DFT results

| formula | symmetry | system | functional | remark | result |
|---|---|---|---|---|---|
| rhombohedral CoNiCu₆ (112̄0) | R3m, rhombohedral | 3.7 Å film | PBEsol | - | WF 4.5 eV |
| tetragonal Ca₁₀Bi₄O₃ | I4/mmm, tetragonal | Cl dopant on an O site (Cl_O) (6-fold site), 1 in 6 | MACE-MPA-0 (machine-learned potential) | doubtful | substitution energy E_sub 3.8 eV |
| TiGe | - | thin (001)-oriented layer, about 9 Å thick, with Zr for the outermost Ti | HSE06 | - | WF 3.5 eV |
| tetragonal Ni₆Co₈AlRu | I4/mmm, tetragonal | - | SOGGA | doubtful: it includes the strain energy of another functional's geometry | energy of mixing ΔE_mix (reference states: Ni₃Co₄Al and Ni₃Co₄Ru, both in space group P4/mmm) -9.430 meV atom⁻¹ |
| tetragonal Fe₂PtNi | I4/mmm, tetragonal | Zn dopant on a Fe site (Zn_Fe), 1 in 16 | HSE06 | doubtful | total spin magnetic moment of the cell 55.86 Bohr magnetons |
| monoclinic MgCdZn₂Se₄ | Cm, monoclinic | P dopant on a Se site (P_Se) (next to 1 Cd, 1 Mg and 2 Zn), 1 in 16 | r2SCAN | - | substitution energy E_sub 2.5 eV |
| hexagonal UPdSn | P6₃/mmc, hexagonal | - | PBEsol+SOC | - | magnetic moment 0.8 μ_B/atom |
| tetragonal Ti₂Nb₅Mo (100) | I4/mmm, tetragonal | 6.8 Å film | PBEsol | - | γ_surf 2.3 J/m2 |
| orthorhombic GaAl₂As₂Sb | Imm2, orthorhombic | neutral Al monovacancy (V_Al), 30-atom cell, from the pure elements | r2SCAN+D3(BJ)-ATM | - | formation energy E_f 3.9 eV |
| cubic Hf₃ZrO | Pm3̄m, cubic | - | r2SCAN+D3(BJ)-ATM | - | average DOS within approximately ±0.4 eV of the Fermi level 0.674 states/eV per atom |
| orthorhombic Ca₂Rh₄GaSn₃ | C222, orthorhombic | Bi dopant on a Sn site (Bi_Sn) (4-fold site), 1 in 9 | r2SCAN+rVV10 | - | average DOS within approximately ±0.4 eV of the Fermi level 0.464 states/eV per atom |
| monoclinic In₂GaAl₃N₆ | Pm, monoclinic | - | PBEsol | - | enthalpy of formation -0.8 eV/atom |